Calculated properties

We ran r2SCAN on the La-Y-Pt compound La2YPt9 (R-3m) and found that its D(EF) with spin-orbit interaction is 0.83 per eV per atom and its cohesive energy with SOC is 5.79 eV per atom.
We ran r2SCAN on Rh2O3(II)-type In2O3 and found that its principal EFG component Vzz at the In site is 6.24 ×10²¹ V/m², its indium electric field gradient (EFG) asymmetry parameter is 0.47, its absolute value of the nuclear quadrupole coupling constant of indium is 116 MHz and its In NQR frequency ν_NQR (highest line) is 19.1 MHz.
When the Sc-Zr compound Sc3Zr2 (R-3m) is calculated with r2SCAN, the formation energy from the elements is 0.07 eV per atom.
We ran r2SCAN on the calcium gadolinium gallium oxide CaGdGa3O7 (Cmm2) and found that its avg. Bader vol. (Ca) is 12.9 Å³, its avg. Bader vol. (Gd) is 15.2 Å³, its avg. Bader vol. (Ga) is 8.8 Å³ and its avg. Bader vol. (O) is 15.2 Å³.